TaN (space group P-6m2, #187), cleavage through a sheet of V on Ta sites in the (10-10) plane, WC structure type, 2.95 V/nm² = 1 per 4 primitive 2D cells, no net cell charge, interplanar spacing at the cut 1.70 Å, terminations N and Ta on the two faces / RPBE on rescaled r2SCAN geometries (remark: not checked against measurements; may be of another magnetic state; the clean faces are a reconstruction, which may need heat to form) / change in relaxed work of separation per V atom (bulk-to-surface segregation energy, negative if embrittling): 0.28 eV / change in relaxed work of separation ΔW<sub>sep</sub>/W<sub>sep</sub>,0 relative to the pure crystal: 4.5 % / energy per unit cross-sectional area to cleave into two relaxed surfaces: 3.05 J/m²